Computed values

tetragonal Ba4La2AlInO2 (I4/mmm, no. 139) by HISS (remark: without LO-TO splitting) => maximum zone-center phonon frequency (no LO-TO splitting) 326 1/cm
orthorhombic aluminum niobate (Pnc2, no. 30) by SevenNet-l3i5 (machine-learned potential) (remark: without LO-TO splitting) => maximum zone-center phonon frequency (no LO-TO splitting) 836 1/cm
cubic Ti3Sn (Pm-3m, no. 221), -0.8% biaxial strain in the (001) plane by hybrid DFT (HSE06) (remark: without LO-TO splitting) => maximum zone-center phonon frequency (no LO-TO splitting) 265 1/cm
Au3Ge (Pm-3m) by PET-OMAD-S (machine-learned potential) (remark: without LO-TO splitting) => maximum zone-center phonon frequency (no LO-TO splitting) 130 1/cm
tetragonal Ba2LaAgF8 (I4/mmm, no. 139) by DFT (r2SCAN) (remark: without LO-TO splitting) => maximum zone-center phonon frequency (no LO-TO splitting) 388 1/cm
AgSn2 (I4/mcm) by DFT (r2SCAN) (remark: without LO-TO splitting) => maximum zone-center phonon frequency (no LO-TO splitting) 154 1/cm
ScCdNi4 (F-43m), -1% uniaxial strain along [001] by MACE-MPA-0 (machine-learned potential) (remark: without LO-TO splitting) => maximum zone-center phonon frequency (no LO-TO splitting) 281 1/cm
trigonal CaLi2S2 (P-3m1, no. 164) by rev-vdW-DF2 (remark: without LO-TO splitting) => maximum zone-center phonon frequency (no LO-TO splitting) 388 1/cm
monoclinic HfNbV2C4 (P2/m, no. 10) by PET-OMat-S (machine-learned potential) (remark: without LO-TO splitting) => maximum zone-center phonon frequency (no LO-TO splitting) 689 1/cm
tetragonal ordered Hf0.5Zr1.5Ag (P4mm, no. 99) by DFT-PBEsol (remark: without LO-TO splitting) => maximum zone-center phonon frequency (no LO-TO splitting) 202 1/cm
trigonal HgZn2S2Te (P3m1, no. 156) by DFT (r2SCAN) (remark: without LO-TO splitting) => maximum zone-center phonon frequency (no LO-TO splitting) 317 1/cm
rhombohedral Sr2LiO2Br (R-3m, no. 166) by DFT-PBEsol (remark: without LO-TO splitting) => maximum zone-center phonon frequency (no LO-TO splitting) 794 1/cm